Simulation summary

crystal & case & theory & remark & result \\
\hline
clean (111) facet of Cu & bis(ethylcyclopentadienyl)ruthenium adsorbed on a full inhibitor layer of butylsilane (bound by SiH3(nBu) → SiC4H11* + ½ H2; 6.1 per nm²), 1.48 nm² supercell & optB88-vdW//r2SCAN+rVV10 & not checked against measurements & molecular ΔE_ads (negative for binding) -0.69 eV \\
clean (110) facet of W & reaction SiH(NMe2)3 → Si(NMe2)3* + H* (SiH(NMe2)3 = tris(dimethylamino)silane) at a full inhibitor layer of aniline (bound by aniline → C6H6N* + ½ H2; 2.7 per nm²), 1.48 nm² periodic slab, gas held at 10 Pa & transition-state theory on rev-vdW-DF2//r2SCAN+rVV10 & not checked against measurements; with estimated vibrations & base-10 logarithm of the per-site net rate in s⁻¹ at 150 °C, assuming no competing reactions -15.8; base-10 logarithm of the per-site net rate in s⁻¹ at 250 °C, assuming no competing reactions -13.6; base-10 logarithm of the per-site net rate in s⁻¹ at 350 °C, assuming no competing reactions -12.0 \\
OH-terminated amorphous HfO₂ (6.7 OH nm⁻²) & reaction O-H* + Hf(NMe2)4 → O-Hf(NMe2)3* + HNMe2 (Hf(NMe2)4 = tetrakis(dimethylamido)hafnium) at a full inhibitor layer of imidazole (bound by imidazole + OH* → C3H3N2* + H2O; 3.3 per nm²), 1.19 nm² periodic slab, gas held at 10 Pa & transition-state theory on r2SCAN+rVV10 & not checked against measurements; one patch of a glass that a learned potential made; with estimated vibrations & base-10 logarithm of the per-site net rate in s⁻¹ at 150 °C, assuming no competing reactions 4.1; base-10 logarithm of the per-site net rate in s⁻¹ at 250 °C, assuming no competing reactions 4.1; base-10 logarithm of the per-site net rate in s⁻¹ at 350 °C, assuming no competing reactions 4.0 \\
clean (0001) facet of Ru & reaction Ru(tmm)(CO)3 → C7H5O3Ru* + H* (by C-H scission; Ru(tmm)(CO)3 = tricarbonyl(trimethylenemethane)ruthenium) at a full inhibitor layer of octylphosphonic acid (bound by OctPO3H2 → PC8H18O3* + ½ H2; 5.7 per nm²), 1.57 nm² supercell & optB88-vdW//r2SCAN+rVV10 & not checked against measurements; an inhibitor lifts off the surface, over an unknown barrier; from a constrained structure, not a true saddle; includes a rearrangement of the surface; the inhibitors move aside, over an unknown barrier & ΔE‡ relative to the separated reactants 8.52 eV; activation barrier relative to the adsorbed state 8.99 eV; change in transition-state energy due to the inhibitor (inhibited − uninhibited, most favorable site on each) 11.24 eV \\
clean TiN(100) & tricarbonyl(trimethylenemethane)ruthenium adsorbed on a full inhibitor layer of octylphosphonic acid (bound by OctPO3H2 → PC8H18O3* + ½ H2; 5.0 per nm²), less one molecule per cell,, 1.78 nm² supercell & transition-state theory on r2SCAN+rVV10 & not checked against measurements; its electronic state is in doubt; with estimated vibrations & lg(k_des/s⁻¹), molecular desorption, T = 150 °C 12.4 \\
amorphous SiO2 with 4.1 OH per nm² & HfCl4 adsorbed on a full inhibitor layer of phenol (bound by phenol + OH* → C6H5O* + H2O; 4.1 per nm²), 1.45 nm² cell & ωB97M-V//r2SCAN+rVV10 & not checked against measurements; one patch of a glass that a learned potential made; the slab has a lower form & molecular ΔE_ads (negative for binding) -0.64 eV \\
H-terminated 4H-SiC(0001) (one H per surface Si atom) & reaction Ru(tmm)(CO)3 → Ru(tmm)(CO)2* + CO (Ru(tmm)(CO)3 = tricarbonyl(trimethylenemethane)ruthenium), 0.98 nm² supercell & rev-vdW-DF2//r2SCAN+rVV10 & r2SCAN+rVV10 missed its lab check on barriers; on the hexagonally stacked one of this polytype's two terraces & activation barrier relative to the adsorbed state 1.90 eV; ΔE‡ relative to the separated reactants 1.59 eV \\
amorphous TiO2 with 4.1 OH per nm², carrying the product of O-H* + Ru(chd)(CO)3 → O-Ru(CO)3(chd·H)* & reaction Ru(CO)3(chd·H)* + H2 → RuH(CO)3(chd·H)* + H* (with that H on an atom that held the fragment), 1.46 nm² cell & HSE06-D3(BJ)//r2SCAN+rVV10 & not checked against measurements; one patch of a glass that a learned potential made; the saddle may be that of another motion & activation barrier relative to the adsorbed state 1.30 eV; ΔE‡ relative to the separated reactants 1.15 eV \\